First-principles data

Crystal	Symmetry	System	Functional	Remark	Highest zone-center phonon frequency [cm-1]
cubic ZrZnCoAl	No. 216	-	PET-OMat-S (machine-learned potential)	without LO-TO splitting	262
trigonal Ga₃N₂As	No. 156	-	GGA-PBEsol	without LO-TO splitting	628
tetragonal YMnIr₂Al	No. 119	-	MACE-MPA-0 (machine-learned potential)	not the ground state; without LO-TO splitting	294
rhombohedral Mg₂Cd₃SeTe₄	No. 160	+0.8% biaxial strain parallel to (10-10)	PET-MAD-S 1.6 (machine-learned potential)	without LO-TO splitting	302
hexagonal TiMoCAs	No. 187	-	PET-OMat-S (machine-learned potential)	without LO-TO splitting	615
orthorhombic AlRuGa	No. 47	-	r²SCAN	without LO-TO splitting	376
hexagonal Hf₂GaN	No. 194	-	GGA-PBEsol	without LO-TO splitting	549
monoclinic Ag₂ZnGeS₃Se	No. 8	-	HSE12s	without LO-TO splitting	383